Computed values

formula, symmetry, system, method, remark, result
the reaction Al(Me-amd)(CH3)* → Al(Me-amd)* + CH3* on Ru(0001), -, "Me-amd: N,N'-dimethylacetamidinate", harmonic transition-state theory on RPBE//rev-vdW-DF2, "no saddle, as the path falls straight to the products", "log10 of the rate constant of the forward reaction in s⁻¹ at 200 °C 6.9; log10 of the rate constant of the forward reaction in s⁻¹ at 300 °C 7.8; log10 of the rate constant of the forward reaction in s⁻¹ at 400 °C 8.4; lg(k_rev/s⁻¹) at 300 °C, site-normalised, unit coverages 13.1"
amorphous In-Ga-Zn oxide (In:Ga:Zn = 2:1:1), -, "O atom (bonded to 3 In and 1 Zn; 2.73 Å from the defect) at an O vacancy holding one H (charge +1; as H on metal; the missing O was bonded to 4 In; nearest metals In at 2.0 Å, In at 2.3 Å, In at 2.5 Å, In at 2.7 Å and In at 3.6 Å)", HSE06 on r²SCAN geometries, such values missed their lab check; a learned potential made the glass, ¹⁷O C_Q 2.98 MHz
gas-phase dissociative ionization e⁻ + RuMeF3 → RuF3 + CH3⁺ + 2 e⁻, -, -, ωB97M-V//ωB97X-D3(BJ), not checked against measurements; a ground state's spin is unsure, thermochemical threshold at 0 K 11.76 eV
amorphous SiO2 with 4.1 OH per nm², -, "etch step (*O)SiF3 + MeOH(g) → *OH + SiF3(OCH3)(g) (MeOH breaking the last Si-O back bond; once the site has reacted with 2 HF), at the Si that starts bonded to F at 1.56, F at 1.57, F at 1.57 and O at 1.60 Å, whose 1.60 Å bond breaks, 1.45 nm² cell", r²SCAN+rVV10, "one patch of a glass that a learned potential made; one site of one small amorphous model; the surface is metastable, as it has a lower form", "zero-point energy term ΔZPE in the reaction barrier from the adsorbed state -0.15 eV; zero-point energy difference, transition state minus isolated reactants -0.05 eV; ΔZPE for reactant adsorption 0.1 eV; change in zero-point energy from isolated reactants to isolated products 0.02 eV"
clean (110) surface of molybdenum, -, "Mo(CO)6 adsorbed on a full inhibitor layer of methanesulfonic acid (bound by MeSO3H → CH3SO3* + ½ H2; 5.9 per nm²), slab cell with a surface area of 1.54 nm²", optB88-vdW//r²SCAN+rVV10, not checked against measurements, "energy of molecular adsorption, with negative values meaning bound -0.58 eV"
Al(C2H5)3F/Al3Ti(110) (Al-terminated), -, -, rev-vdW-DF2, this method missed its lab check, "ΔE_form (ref. Al(s), CH4(g), HF(g), H2(g)) 1.53 eV"
dissociative ionization of gaseous H2CN into HCN + H⁺ + 2 e⁻ by electron impact, -, parent molecule: methaniminyl radical, r²SCAN-D4//ωB97X-D3(BJ), not checked against measurements, thermochemical threshold at 0 K 14.99 eV
monoclinic HfO2, P21/c, "Cr on Hf's site, charge +2, spin 1, about C1 symmetry, nucleus: Hf with 7 O at 2.01 to 2.29 Å, 3.93 Å from the atom with the most spin", DD-PBE0 on HSE06 geometries, "hardly checked against measurements for such a metal; a lower, rearranged state exists; the isotropic part lacks core polarization", ¹⁷⁷Hf isotropic hyperfine parameter a_iso -8.81 MHz; dipolar ¹⁷⁷Hf hyperfine coupling constant T (A∥ = a_iso + 2T) 0.28 MHz
(0001) surface of 4H-polytype SiC after F displaces 6.1 OH per nm² from an adlayer of one OH on each top Si, -, "reaction OH(surface) + 1/2 F2(g) → F(surface) + 1/2 O2(g) + 1/2 H2(g), A = 0.98 nm² per surface cell", RPBE//r²SCAN+rVV10, r2SCAN+rVV10 missed its lab check on metals; on the hexagonally stacked one of this polytype's two terraces; the starting surface has a lower form, "integral reaction energy at this coverage, averaged from zero coverage -0.69 eV"
gaseous TaO(NH2)3, -, name: triamidooxotantalum, ωB97M-V without VV10//ωB97X-D3(BJ), -, dipole moment 3.89 D
gas-phase dissociative ionization e⁻ + BMeI2 → BMeI + I⁺ + 2 e⁻, -, -, ωB97M-V//ωB97X-D3(BJ), not checked against measurements, thermochemical threshold at 0 K 13.82 eV
tetragonal niobium trialuminide, I4/mmm, "randomly located aluminum vacancy defects (V_Al), tetragonal D022, Al-site defect fraction 16%, equivalent to 12.0 in every 100 lattice sites", GGA-PBEsol, "the lattice partly rebuilt itself on relaxing; a cell changed shape, which a film might not allow; not fully relaxed", shortest Nb–Nb distance 2.64 Å; minimum Nb–Al nearest-neighbor distance 2.53 Å; shortest Al–Al distance 2.54 Å